r2SCAN predicts that the 4H-SiC–amorphous Si$_{0.9}$Sc$_{0.1}$O$_{1.95}$ interface (remark: a learned potential made the glass) has an insulator density of 2.341 g/cm³ and an insulator's optical permittivity of 2.259.
r2SCAN predicts that the Si$_{3}$Ge–amorphous Hf$_{0.7}$Ga$_{0.3}$O$_{1.85}$ interface (remark: a learned potential made the glass; this method failed its lab check) has an insulator density of 7.637 g/cm³ and an insulator's optical permittivity of 3.803.
r2SCAN predicts that the GaAs–amorphous TbO$_{0.91}$N$_{0.39}$ interface (remark: a learned potential made the glass; this method failed its lab check) has an insulator density of 7.853 g/cm³ and an insulator's optical permittivity of 4.732.
r2SCAN predicts that amorphous Hf0.9Si0.1O2 on InP (remark: a learned potential made the glass; this method failed its lab check) has an insulator density of 8.129 g/cm³ and an insulator's optical permittivity of 3.819.
r2SCAN predicts that the single-layer MoTe$_{2}$–amorphous Sc$_{0.8}$Ti$_{0.2}$O$_{1.6}$ interface (remark: a learned potential made the glass; this method failed its lab check) has an insulator density of 3.594 g/cm³ and an insulator's optical permittivity of 4.290.
r2SCAN predicts that the GaN–amorphous Ca$_{0.7}$Ti$_{0.3}$O$_{0.79}$N$_{0.34}$ interface (remark: a learned potential made the glass) has an insulator density of 2.986 g/cm³ and an insulator's optical permittivity of 3.978.
r2SCAN predicts that the Si–amorphous Si$_{0.9}$Ca$_{0.1}$O$_{1.9}$ interface (remark: a learned potential made the glass; this method failed its lab check) has an insulator density of 2.307 g/cm³ and an insulator's optical permittivity of 2.212.
r2SCAN predicts that amorphous Al0.6Zr0.4O1.7 on GaN (remark: a learned potential made the glass) has an insulator density of 4.009 g/cm³ and an insulator's optical permittivity of 3.429.
r2SCAN predicts that the Ge–amorphous B$_{2}$O$_{3}$ interface (remark: a learned potential made the glass; this method failed its lab check) has an insulator density of 1.553 g/cm³ and an insulator's optical permittivity of 1.930.
r2SCAN predicts that the GaN–amorphous Tm$_{0.7}$Al$_{0.3}$O$_{0.91}$N$_{0.39}$ interface (remark: a learned potential made the glass) has an insulator density of 7.761 g/cm³ and an insulator's optical permittivity of 4.187.
r2SCAN predicts that amorphous Si0.9Nb0.1O2.05 on 4H-SiC (remark: a learned potential made the glass) has an insulator density of 2.377 g/cm³ and an insulator's optical permittivity of 2.250.
r2SCAN predicts that the GaN–amorphous Be$_{0.8}$La$_{0.2}$O$_{1.1}$ interface (remark: a learned potential made the glass) has an insulator density of 3.996 g/cm³ and an insulator's optical permittivity of 3.224.
r2SCAN gives amorphous SnO2 on GaN (remark: a learned potential made the glass) an insulator density of 6.070 g/cm³ and an insulator's optical permittivity of 4.115.
r2SCAN gives the Si–amorphous La$_{0.7}$B$_{0.3}$O$_{1.5}$ interface (remark: a learned potential made the glass; this method failed its lab check) an insulator density of 5.440 g/cm³ and an insulator's optical permittivity of 3.713.
r2SCAN predicts that the 4H-SiC–amorphous Si$_{0.8}$Ca$_{0.2}$O$_{1.8}$ interface (remark: a learned potential made the glass) has an insulator density of 2.312 g/cm³ and an insulator's optical permittivity of 2.234.
r2SCAN predicts that amorphous Y0.6Ti0.4O1.7 on SiGe (remark: a learned potential made the glass; this method failed its lab check) has an insulator density of 4.413 g/cm³ and an insulator's optical permittivity of 4.083.
r2SCAN predicts that the single-layer MoSe$_{2}$–amorphous Dy$_{0.6}$Al$_{0.4}$O$_{0.91}$N$_{0.39}$ interface (remark: a learned potential made the glass; this method failed its lab check) has an insulator density of 6.640 g/cm³ and an insulator's optical permittivity of 4.126.
r2SCAN predicts that amorphous P0.7Al0.3O1.89N0.21 on GaN (remark: a learned potential made the glass) has an insulator density of 2.204 g/cm³ and an insulator's optical permittivity of 2.189.
r2SCAN gives the GaN–amorphous Ho$_{0.7}$Si$_{0.3}$O$_{1.65}$ interface (remark: a learned potential made the glass) an insulator density of 6.822 g/cm³ and an insulator's optical permittivity of 3.325.
r2SCAN gives the 4H-SiC–amorphous La$_{0.8}$B$_{0.2}$O$_{1.5}$ interface (remark: a learned potential made the glass) an insulator density of 5.760 g/cm³ and an insulator's optical permittivity of 3.979.
r2SCAN gives the GaN–amorphous Hf$_{0.7}$La$_{0.3}$O$_{1.35}$N$_{0.34}$ interface (remark: a learned potential made the glass) an insulator density of 8.175 g/cm³ and an insulator's optical permittivity of 4.651.
r2SCAN gives amorphous B0.8Y0.2O1.5 on GaN (remark: a learned potential made the glass) an insulator density of 2.598 g/cm³ and an insulator's optical permittivity of 2.465.
r2SCAN gives amorphous Ta0.9Ge0.1O2.45 on Si (remark: a learned potential made the glass; this method failed its lab check) an insulator density of 6.379 g/cm³ and an insulator's optical permittivity of 3.725.
r2SCAN gives amorphous La2Si2O7 on InP (remark: a learned potential made the glass; this method failed its lab check) an insulator density of 4.480 g/cm³ and an insulator's optical permittivity of 3.163.
r2SCAN gives the Si–amorphous BO$_{0.91}$N$_{0.39}$ interface (remark: a learned potential made the glass; this method failed its lab check) an insulator density of 1.680 g/cm³ and an insulator's optical permittivity of 2.305.
r2SCAN gives the Si–amorphous Y$_{0.6}$Zr$_{0.4}$O$_{1.7}$ interface (remark: a learned potential made the glass; this method failed its lab check) an insulator density of 5.171 g/cm³ and an insulator's optical permittivity of 4.077.
r2SCAN predicts that the GaN–amorphous Sr$_{0.8}$Ti$_{0.2}$O$_{1.2}$ interface (remark: a learned potential made the glass) has an insulator density of 4.059 g/cm³ and an insulator's optical permittivity of 3.249.
r2SCAN predicts that the Si–amorphous Al$_{0.6}$Nd$_{0.4}$O$_{1.5}$ interface (remark: a learned potential made the glass; this method failed its lab check) has an insulator density of 4.710 g/cm³ and an insulator's optical permittivity of 3.250.
r2SCAN gives the Si–amorphous Zn$_{0.6}$Ti$_{0.4}$O$_{1.4}$ interface (remark: a learned potential made the glass; this method failed its lab check) an insulator density of 4.396 g/cm³ and an insulator's optical permittivity of 4.206.
r2SCAN predicts that the Ge–amorphous Y$_{0.7}$Sc$_{0.3}$O$_{1.09}$N$_{0.27}$ interface (remark: a learned potential made the glass; this method failed its lab check) has an insulator density of 4.616 g/cm³ and an insulator's optical permittivity of 4.449.
r2SCAN predicts that the GaN–amorphous Sn$_{0.8}$Dy$_{0.2}$O$_{1.9}$ interface (remark: a learned potential made the glass) has an insulator density of 6.644 g/cm³ and an insulator's optical permittivity of 4.020.
r2SCAN gives the GaN–amorphous Mg$_{0.8}$Al$_{0.2}$O$_{0.67}$N$_{0.29}$ interface (remark: a learned potential made the glass) an insulator density of 2.848 g/cm³ and an insulator's optical permittivity of 3.447.